Calculated properties

crystal  space group  case  functional  remark  result
Cu4TeSe5  Pmmn, No. 59  P-on-Se substitution (P_Se) (next to 4 Cu), sublattice concentration 1/20  r²SCAN  -  lattice constant a 7.554 Å; lattice constant b 8.299 Å; lattice constant c 6.595 Å; mean distance from the doped site to its 4 nearest neighbours 2.250 Å; change in volume per atom -1.401 %
GaNb2B  P6_3/mmc, No. 194  -  optB86b-vdW  -  density of states within about 0.4 eV of the Fermi level 0.314 states/eV per atom
L10 CoPt  P4/mmm  Mo substituting for Pt, 1 in 16  LDA  doubtful  density of states within about 0.4 eV of the Fermi level 1.332 states/eV per atom; spin polarisation near the Fermi level -44.89 %; net spin moment of the cell 30 μB; largest spin moment on one atom 1.710 μB
MgCdSe2  P-4m2  -  LDA  -  mean electron mass 0.12 m_e
HgMnTe2  R-3m, No. 166  Ga-on-Hg substitution (Ga_Hg), sublattice concentration 1/7  SOGGA  doubtful: it includes the strain energy of another functional's geometry  substitution energy 0.21 eV
Au3Ni4  I4/mmm, No. 139  (101) surface, film thickness 8.2 Å  r²SCAN  -  surface energy 1.45 J/m2
NbTiPbBaO6  I4/mmm, No. 139  -  MACE-MPA-0 (machine-learned potential)  -  transverse speed of sound in a polycrystal 3.257 km/s; elastic Debye temperature 453.5 K
A15 chromium  -  -  WC  -  density of states within about 0.4 eV of the Fermi level 0.843 states/eV per atom